compound, space group, experiment, functional, formation energy per atom [eV/atom]
ZnSe, P42/mnm, ZnSe (F-43m): formation enthalpy = -38 kcal/mol (298 K), r²SCAN, -0.80